Q: What does mBEEF give for B4YZr [Immm, #71]?
A: The D(E) averaged from about 0.2 eV below to about 0.2 eV above E_F is 0.197 states/eV per atom.

Q: What does HISS give for anti-ReO3-type sodium nitride?
A: The lowest Γ-point phonon frequency excluding acoustic modes (imaginary reported as negative) is 106.6 cm-1.

Task: estimate the r2SCAN result for ordered Mg0.5Zn0.5O [P3m1, #156] (under biaxial strain of +2% in the (0001) plane).
Answer: strain perpendicular to the (0001) plane -2.585 %

Q: What does HSE06+BSE give for BeMgN3P [Cm, #8]?
A: The refractive index at 589 nm including excitonic effects is 2.148.

Task: estimate the r2SCAN result for AgInS4Si [I-4, #82].
Answer: theoretical density 3.947 g/cm^3, ⟨d_NN⟩ 2.249 Å, cell parameter a 5.574 Å, cell length c 10.26 Å and mean first-shell distance ⟨R⟩ for the S site 2.137 Å

Q: What does PBEsol give for Ca2Ge2NiPt [P-4m2, #115]?
A: The D(E) averaged from about 0.2 eV below to about 0.2 eV above E_F is 0.719 states/eV per atom, the G_VRH is 29.63 GPa, the Hill Young's modulus E_H is 77.46 GPa, the elastic stiffness coefficient c11 is 116.8 GPa, the elastic stiffness coefficient c12 is 24.52 GPa and the elastic stiffness coefficient c13 is 56.82 GPa.

Task: estimate the mBEEF result for In3AlAs2P2 [Cmm2].
Answer: mean atomic volume 26 Å3/atom

Task: estimate the PBEsol result for AgCrO2 (silver chromite) [Cmcm, #63].
Answer: E_f -1.4 eV/atom

Task: estimate the r2SCANh result for AgB2CuS4 [I-4, #82] (+2.4% equibiaxial strain in (100), other strain components zero).
Answer: theoretical min. direct gap 3.034 eV, E_strained − E_unstrained 12.44 meV atom⁻¹ and mean in-plane stress σ_∥ (positive = tensile) 5.212 GPa

Q: What does PET-MAD-S 1.6 (machine-learned potential) give for K2CdThTe4 [P2/m]?
A: The mean atomic volume is 36 Å3/atom.

Q: What does HSE06 give for K2Se4TlV [I-42m, #121] (uniaxial [001] strain of +2%)?
A: The theoretical min. direct gap is 2.173 eV, the E_strained − E_unstrained is 1.791 meV atom⁻¹ and the longitudinal stress in uniaxial tension (+) or compression (−) is 0.899 GPa.

Task: estimate the LDA result for AgGa2Pt2 [P-3m1, #164].
Answer: E_f -0.4 eV/atom

Q: What does r2SCAN give for GaNb [Cmmm, #65]?
A: The D(E) averaged from about 0.2 eV below to about 0.2 eV above E_F is 0.405 states/eV per atom, the Fermi-surface average of v_F is 5.774 10⁵ m/s, the direction-averaged Drude plasma frequency is 5.641 eV and the orientationally averaged ρλ figure of merit is 10.96 10⁻¹⁶ Ω m².

Task: estimate the HSE06 result for Au7CuPd [P312, #149].
Answer: theoretical energy band gap 0.0 eV

Q: What does r2SCAN+D4 give for In8P7As [R3m]?
A: The orientationally averaged effective hole mass (harmonic average) is 0.195 m0.

Q: What does PBEsol give for CLa2RhZn [P4/mmm, #123] (remark: without LO-TO splitting)?
A: The maximum zone-center phonon frequency (no LO-TO splitting) is 724 cm-1.

Q: What does HSE06 give for Cl2Cs3I [P-3m1, #164]?
A: The cell parameter a is 5.137 Å, the cell length c is 12.71 Å, the theoretical density is 3.411 g/cm^3 and the ⟨d_NN⟩ is 3.602 Å.

Q: What does MACE-MPA-0 (machine-learned potential) give for CsHO [Cmc21, #36] (under biaxial strain of +1.5% in the (001) plane)?
A: The E_strained − E_unstrained is 0.460 meV atom⁻¹ and the mean in-plane stress σ_∥ (positive = tensile) is 0.252 GPa.

Task: estimate the MACE-MPA-0 (machine-learned potential) result for BaPt3 [R-3m, #166] (-4.5% [11-20] uniaxial strain, lateral dimensions fixed).
Answer: E_strained − E_unstrained 37.64 meV atom⁻¹ and longitudinal stress in uniaxial tension (+) or compression (−) -11.06 GPa

Q: What does r2SCAN-L give for Zr8Pt2AgAu [I4/mmm] (-2.4% biaxial strain in the (100) plane, other dimensions held)?
A: The D(E) averaged from about 0.4 eV below to about 0.4 eV above E_F is 0.615 states/eV per atom.

Task: estimate the optB88-vdW result for ZnSiN2 (zinc silicon nitride) [R-3m, #166].
Answer: theoretical energy band gap 2.5 eV

Q: What does vdW-DF2 give for Ti4Co3Cu [Pmmm]?
A: The net magnetic moment μ is 0.2 μ_B/atom.

Q: What does LDA give for SrO (strontia) [P63/mmc, #194] (starting from the wurtzite structure)?
A: The ΔE relative to the B1 phase is 94.11 meV atom⁻¹.

Task: estimate the r2SCAN result for In4GaAs3Sb2 [R3m] (at 1.5 GPa).
Answer: mean atomic volume 29 Å3/atom